AFQMC on the volume (with the RPA's size correction and r2SCAN's curve) gives Y2CaSe4 in P2/m, No. 10 an AFQMC bulk modulus of 44.3 GPa and an AFQMC atomic volume of 27.91 Å3/atom.